| crystal | space group | system | method | remark | result |
|---|---|---|---|---|---|
| Li3ScAs2 | P-3m1 | on the lattice of Li3GdAs2 | DFT-HSE06 | - | computed E_gap 0.53 eV |
| monoclinic wolframite-type CuWO4 | P2/c | - | DFT (LDA) | not the ground state | net magnetization 0.13 μB per atom |
| TiCu2Ir | Pmm2 | - | DFT-r2SCAN | - | density ρ 11.37 g/cm^3; mean nearest-neighbor separation 2.554 Å; cell length a 2.867 Å; cell length b 3.499 Å; lattice constant c 5.349 Å; ⟨d⟩ from the Ir site to its 13 NNs 2.749 Å |
| Zn2Si | Fm-3m | -1% isotropic strain within the (001) plane | PET-MAD-S 1.6 (machine-learned potential) | - | strain energy Es 0.908 meV per atom; mean in-plane normal stress in the tension-positive convention -0.841 GPa |